Formula; Space group; Case; Theory; Remark; Result
Ti3Ta3Al2C4; P3m1; -; MACE-MPA-0 (machine-learned potential); -; energy of formation -0.74 eV/atom
GeSi3; Pmm2; -; DFT-LDA; -; calculated band gap 0.35 eV
Cd3S2Te; P3m1; -3% biaxial strain in the (0001) plane, other dimensions held; DFT-LDA; -; lowest optical phonon at the zone centre (negative if imaginary) 21.77 cm⁻¹
rock-salt strontium telluride; Fm-3m; (001) in-plane biaxial strain of -0.8%; MACE-MPA-0 (machine-learned potential); -; lowest optical phonon at the zone centre (negative if imaginary) 106.9 cm⁻¹
CN2PbTi2; P3m1; -; DFT (PBEsol); -; "density 7.801 g/cm³; mean distance to the nearest neighbour 2.139 Å; lattice constant a 3.124 Å; lattice constant c 8.639 Å; mean distance from the Pb site to its 3 nearest neighbours 2.441 Å"
Ge4Ni3Pt; P4/mmm; at 15 GPa; DFT (PBE); -; calculated band gap 0.00 eV
Al3Ta3N8; Pm; -; SCAN; -; calculated band gap 2.36 eV
SnSi7C5Ge3; Pm; -; PET-OMat-S (machine-learned potential); -; energy of formation 0.43 eV/atom
ClNZn2; P3m1; -; DFT-LDA; without LO-TO splitting; top optical phonon 620 cm-1
WMoSe4; -; sheet, -0.5% biaxial strain in its plane; HSE06 hybrid DFT; -; ionization energy 5.58 eV
magnesium bromide; -; nanosheet; PW91; -; lowest optical phonon at the zone centre (negative if imaginary) 86.55 cm⁻¹
GeSSe; -; sheet; HSE06@PBE; doubtful; ionization energy 6.10 eV
HfS2Se2Sn; P3m1; (0001) in-plane biaxial strain of -4.5%; GLLB-SC; -; mean electron mass 0.42 m_e
BiLiO6SnTi; R3; +1.5% axial strain in the [11-20] direction; r2SCAN meta-GGA; doubtful; hole mass (harmonic mean over directions) 2.726 m_e
Ge2Pd6Si; P-6; (0001) in-plane biaxial strain of -2.4%; r2SCAN meta-GGA; -; "lattice constant a 6.447 Å; lattice constant c 3.677 Å; density 10.19 g/cm³; mean distance to the nearest neighbour 2.471 Å; shortest distance from Si to its first shell of neighbours 2.409 Å; longest distance from Si to its first shell of neighbours 2.583 Å"
Ba2ZrTiO6; Fm-3m; -1% biaxial strain in the (001) plane; DFT (PBEsol); without LO-TO splitting; top optical phonon 798 cm-1
Fe2PdPt; Pmmm; -; DFT (PBE); -; net moment 1.64 μB/atom
ordered Ge0.5Si0.5O2; C2; uniaxial strain ∥ [001]: -1.5%, transverse dimensions constant; rSCAN; -; hole mass (harmonic mean over directions) 4.342 m_e
GeSi5; I-4m2; (110) in-plane biaxial strain of -0.5%; PET-MAD-S 1.6 (machine-learned potential); -; volume 20.5 Å³/atom
Al4NPSb2; R3m; -; PET-OMat-S (machine-learned potential); -; volume 22.3 Å³/atom
GeSb2Se4; I-4m2; -; RPBE; -; volume 28.5 Å³/atom
scheelite-type strontium molybdate; -; -; DFT (PBE); -; calculated band gap 3.72 eV
Se5TaV; I4mm; -; DFT (PBE); -; density of states within about 0.2 eV of the Fermi level 0.703 states/eV per atom
MoNbO4; Cmmm; at 2 GPa; RPBE; -; calculated band gap 0.00 eV